{"formula": "ZnS (zinc(II) sulfide)", "sg": "F-43m", "case": "substitutional Cl on the S site at a perfect screw dislocation, Burgers vector 1/2⟨110⟩, line along ⟨110⟩, core structure: shuffle set, in the middle of a six-membered ring, one defect per 15.2 Å of line", "xc": "dielectric-dependent r²SCAN hybrid on r²SCAN geometries", "remark": "the same calculation in r2SCAN missed its lab check in Si; the core shifts or is rebuilt, so it depends on the defects' spacing", "binding energy to the dislocation (positive if they attract, charge +1) [eV]": 0.57}
{"formula": "the reaction (CH3)2NNH2* → CH3N(CH2)NH2* + H* on Rh(111) precovered with 1.3 hfac per nm²", "case": "1.57 nm² cell, hfac: hexafluoroacetylacetonate", "xc": "harmonic transition-state theory on RPBE//rev-vdW-DF2", "remark": "any barrier to entering the layer is left out; may be too fast, as any rise to the separated fragments isn't counted", "log10 of the reaction probability per collision from the gas (300 °C, if the layer doesn't block it)": -6.7}